DFT results

Calculations on an O atom (neighbours Ga at 1.87 Å (which has 4 O), Ga at 2.04 Å (4 O), In at 2.16 Å (4 O); 1.81 Å from the defect) at an O vacancy (charge +2; the missing O was bonded to 3 In and 1 Ga; nearest metals Ga at 2.1 Å, In at 2.3 Å, In at 2.6 Å, In at 2.6 Å and Ga at 3.3 Å) in InGaZnO4 in a low-density amorphous state at 5.53 g/cm³ with LAK with a full core hole on r2SCAN geometries (remark: such values missed their lab check; a learned potential made the glass; includes a lasting rearrangement of the glass) yield a change in oxygen K-edge X-ray absorption onset energy from that of the same atom without the defect of -0.12 eV and an O K-edge XAS spectral centroid relative to that of the same atom in the absence of the defect of -0.39 eV.